At the r2SCAN+rVV10 with HSE06 band edges level, the Co_Cd defect in monoclinic CdAg2SiSe3S (Cm, no. 8) (at the allowed chemical potentials that minimize its formation energy) (remark: further charges may be stable) shows a defect formation energy at mid-gap of 0.53 eV.